Calculated properties

AlCl3 adsorbed on bare MgO(100), coverage 0.71 per nm², intact / r²SCAN+rVV10 / deformation energy of the surface 0.89 eV / deformation energy of the adsorbate 0.78 eV / interaction energy of the deformed adsorbate and surface -4.57 eV / nonlocal dispersion term of the adsorption energy -0.33 eV / zero-point energy change on adsorption 0.04 eV / highest harmonic wavenumber of the adsorbate 689 cm-1
free-standing (110)-cut membrane of rutile-structured GeO2 (P42/mnm) comprising 4 cationic layers, 2×1 supercell, 2 H2O adsorbed on each surface per 36 Å² cell / r²SCAN+rVV10 (remark: not checked against measurements) / surface stress along the cell's 5.75 Å edge (positive if tensile) -0.21 N/m / surface stress perpendicular to the cell's 5.75 Å edge (positive if tensile) 1.75 N/m / magnitude of the shear surface stress along the cell's 5.75 Å edge 0.09 N/m
a-In-Ga-O (cation ratio In:Ga = 3:1), O atom (bonded to 3 In and 1 Ga; 3.20 Å from the defect) at an O vacancy (charge +2; the missing O was bonded to 3 In and 1 Ga; nearest metals In at 2.4 Å, In at 2.4 Å, In at 2.7 Å, Ga at 3.0 Å and Ga at 3.5 Å) / HSE06 on r²SCAN geometries (remark: such values missed their lab check; a learned potential made the glass; includes a lasting rearrangement of the glass) / quadrupole coupling C_Q of ¹⁷O -3.01 MHz
regular O site near the interface between amorphous InGaZn4O7 and amorphous Al2O3 on top of it, 1.4 Å into the amorphous InGaZn4O7 from interface 2, total charge +1, reaction: O-H → H on another O, sought towards the channel's middle / HISS (remark: one path at one site in one model; not checked against measurements) / forward barrier 0.24 eV / reverse barrier 0.70 eV / reaction energy (final less initial state) -0.46 eV
InGaZnO4 (R3m) with [H_O] = 7.7×10²⁰ cm⁻³ (1.56% of all O sites), crystal with Ga and Zn in separate layers, periodic array of neutral dopants, site beside 1 Ga and 3 Zn, at the undoped r2SCAN lattice, no spin-orbit coupling / LAK on r²SCAN geometries (remark: not checked against measurements; the Fermi level is uncertain) / Fermi level above the conduction band edge 0.860 eV
4H-SiC (P63mc), Co on Si's site, 4H polytype, hexagonal (h) Si site, charge -2, 3 unpaired electrons, no free-carrier scattering, 1e20 defects/cm³, averaged over directions / HSE06 (partly with r²SCAN force constants) + T-matrix and Boltzmann transport (remark: the same calculation in r2SCAN missed its lab check on dopants that give free carriers; the defect's scattering is probably a little low; leaves out scattering by the defect's spin or reorientation; from a small supercell, whose images affect the defect strongly) / lattice thermal conductivity at 200 K 398 W/(m K) / lattice thermal conductivity at 400 K 160 W/(m K) / lattice thermal conductivity at 600 K 107 W/(m K)
InMe3 adsorbed on fluorinated bixbyite In2O3(111), with 10.1 F per nm², coverage 0.56 per nm², intact / r²SCAN+rVV10 (remark: partly dissociated, with a bond stretched by over 18%; the gap nearly closes, so it's sensitive to the cell and method; one of several forms of this termination; at best metastable, as a reacted form is lower in r2SCAN+rVV10) / shortest bond from adsorbate In to surface F 2.15 Å / largest change in In-C bond length on adsorption 0.568 Å / largest change in C-H bond length on adsorption -0.012 Å
aluminium arsenide (AlAs), Sb dopant on an Al site, with 1 × 10²⁰ cm⁻³ of charge-neutral defects / r²SCAN + T-matrix and Boltzmann transport (remark: this method missed its lab check) / lattice thermal conductivity at 200 K 29.4 W/(m K) / lattice thermal conductivity at 400 K 19.6 W/(m K) / lattice thermal conductivity at 600 K 15.0 W/(m K)
Ag2Sr (#74), r²SCAN geometry, a < b < c setting / HSE06 + Boltzmann transport with a constant mean free path (remark: the same calculation in r2SCAN missed its lab check) / apparent carrier density from the size of the mean Hall coefficient at 295 K 1.77 ×10²² cm⁻³ / Hall mobility at 295 K per nm of mean free path 1.95 cm²/(V s)
AlN(0001) with 75% of the top-layer Al atoms terminated by NH2 and 25% by NH3, etch step *Al + *NH2 + HF(g) → *Al-F + NH3(g) (HF turning NH2 into NH3), 1.00 nm² surface cell / HSE06-D3(BJ)//r²SCAN+rVV10 (remark: not checked against measurements; a higher saddle may lie on the way; the polar slab has an unscreened field; the saddle covers only a later part of the step; the saddle covers only part of the step) / reverse barrier (from the adsorbed products) 1.10 eV
α-cristobalite SiO2 (101) with silanol number αOH = 4.9 nm⁻² (single silanols), C atom (in C5MoO5; bonded to O and Mo; C-O 1.15 Å, C-Mo 1.96 Å) of the adsorbed product of the step Mo(CO)6 → Mo(CO)5* + CO, areal coverage of 0.61 per square nanometer / r²SCAN+rVV10 (remark: the product may have lower forms) / height above the adsorbate-free surface's top heavy atom 3.6 Å
Y-doped tetragonal (P42/nmc) Hf0.5Zr0.5O2 with Y on 12.5% of cation sites and compensating vacancies on 3.12% of O sites, film constrained in plane to the (001) net of the polar phase, biaxially strained by 0%, own lowest-energy orientation, alloy modeled by one Hf14Zr14Y4O62 SQS / r2SCAN (remark: not checked against measurements; the tetragonal cell is distorted, and is tetragonal only on average) / shortest edge of the pseudocubic cell 5.090 Å / middle edge of the pseudocubic cell 5.127 Å / longest edge of the pseudocubic cell 5.273 Å
the gas-phase ion-pair formation e⁻ + TaCl5(py) → TaCl5⁻ + pyridine⁺ + e⁻, py: pyridine / r²SCAN-D4//ωB97X-D3(BJ) (remark: not checked against measurements) / thermochemical threshold energy at 0 K 7.70 eV
Cu2InY2 (#127), at the r2SCAN equilibrium geometry / r²SCAN + Boltzmann transport with a constant relaxation time (remark: this method missed its lab check on Hall coefficients for a constant mean free path) / ordinary weak-field Hall coefficient at 295 K (negative if electron-like) (field along a) 1.13 ×10⁻¹⁰ m³/C / ordinary weak-field Hall coefficient at 295 K (negative if electron-like) (field along c) 2.95 ×10⁻¹⁰ m³/C / ordinary weak-field Hall coefficient at 295 K (negative if electron-like) (averaged over directions) 1.74 ×10⁻¹⁰ m³/C
gaseous GeCl2(OH)2, name: dichlorodihydroxygermane / binary-encounter-Bethe (BEB) theory on Hartree-Fock orbitals with an ωB97M-V threshold (remark: not checked against measurements) / electron-impact ionization rate coefficient (Maxwellian electrons, kT = 2 eV) 1e-16 m³/s / electron-impact ionization rate coefficient (Maxwellian electrons, kT = 3 eV) 1.2e-15 m³/s / electron-impact ionization rate coefficient (Maxwellian electrons, kT = 5 eV) 1.1e-14 m³/s / electron-impact ionization rate coefficient (Maxwellian electrons, kT = 10 eV) 6.7e-14 m³/s
SiCl4/β-Si3N4(0001) with 6.0 F nm⁻² and 6.0 NH nm⁻², not dissociated, surface concentration 0.67E14 cm-2 / r²SCAN+rVV10 / deformation energy of the surface 0.00 eV / deformation energy of the adsorbate 0.00 eV / interaction energy of the deformed adsorbate and surface -0.39 eV / nonlocal dispersion term of the adsorption energy -0.27 eV / zero-point energy change on adsorption 0.01 eV / highest harmonic wavenumber of the adsorbate 615 cm-1